Calculated properties

LDA gives substitutional arsenic on the selenium site (As_Se) (next to 3 Mo) in SnMoSe4 (space group P-6m2) (1 out of 16) a N(E) within ~0.4 eV of EF of 0.303 states/eV per atom.
PBE+D3(BJ) gives substitutional nitrogen on the carbon site (N_C) (site 1 of 2) in Si5C3Ge2 (space group I-4m2) (6.67% N doping) a N(E) within ~0.4 eV of EF of 0.214 states/eV per atom.
r2SCAN gives substitutional cobalt on the iron site (Co_Fe) in Zr2Fe (space group I4/mcm) (1 out of 8) a N(E) within ~0.4 eV of EF of 0.955 states/eV per atom.
LDA gives a neutral Ge vacancy (site 7 of 9) in SnGe9 (space group R3m) (30-atom cell) a N(E) within ~0.4 eV of EF of 0.234 states/eV per atom.
LDA predicts that Ga6AsP2Sb3 (space group P31m) has a N(E) within ~0.4 eV of EF of 0.058 states/eV per atom and an energy relative to the composition-weighted average of Ga2AsSb and Ga2PSb in their P3m1 forms of -1.729 meV per atom.
LDA predicts that Y2PCl3 (space group P4/mmm) (remark: doubtful) has a N(E) within ~0.4 eV of EF of 0.234 states/eV per atom.
PBE gives a neutral Nb vacancy in A15 Nb3Ge (space group Pm-3n) (32-atom cell) (remark: doubtful) a N(E) within ~0.4 eV of EF of 0.952 states/eV per atom.
r2SCAN gives a neutral vacant silicon site (Va_Si) in fluorite-type cobalt disilicide (simulation box of 48 atoms) a N(E) within ~0.4 eV of EF of 0.397 states/eV per atom.
LAK predicts that NiRuSi4 (space group P4/mmm) has a N(E) within ~0.4 eV of EF of 0.311 states/eV per atom.
r2SCAN predicts that CSi2 (space group P3m1) has a N(E) within ~0.4 eV of EF of 0.162 states/eV per atom.
PBEsol predicts that Ba2ZrRuO6 (space group Fm-3m) has a N(E) within ~0.4 eV of EF of 0.300 states/eV per atom, a spin polarisation of the electronic states near the Fermi level of -55.96 % and a maximum site-projected spin moment of 1.370 μ_B.
PBEsol gives Ti substituting for Sc (site 1 of 2) in ScAuSi (space group P-6m2) (12.5% Ti) a N(E) within ~0.4 eV of EF of 0.375 states/eV per atom.
PBEsol predicts that TaNbCP (space group P-6m2) has a N(E) within ~0.4 eV of EF of 0.472 states/eV per atom.
PBE gives Ga4Sb3P (space group P-43m) a N(E) within ~0.4 eV of EF of 0.042 states/eV per atom and an energy relative to the composition-weighted average of GaP and GaSb in their F-43m forms of 45.70 meV per atom.
r2SCAN predicts that CoAl3 (space group Pm-3m) has a N(E) within ~0.4 eV of EF of 0.345 states/eV per atom.
r2SCAN gives Al4C (space group R-3m) a N(E) within ~0.4 eV of EF of 0.159 states/eV per atom.